Simulation summary

Crystal & Case & Theory & Force pulling the SiBr back (at 82.05 fs) [eV/Å] & Force pulling the SiBr back (at 96.02 fs) [eV/Å] & Force pulling the SiBr back (at 110.94 fs) [eV/Å] & Force pulling the SiBr back (at 123.7 fs) [eV/Å] & Force pulling the SiBr back (at 139.19 fs) [eV/Å] \\
\hline
Si(100)-(2×1), with one H on each dimer atom, then modified (H replaced by Br: 6.8 per nm²) & recoil ejection of SiBr from the surface, kick along the outward normal to the group SiBr as a whole, which has 3 Si-Si bonds to the surface and whose Si lies 2.10 Å below the highest atom, 1.18 nm² cell at 0 K, one trajectory after a recoil of 16.44 eV & r²SCAN molecular dynamics & 1.15 & 0.71 & 0.29 & 0.14 & 0.09 \\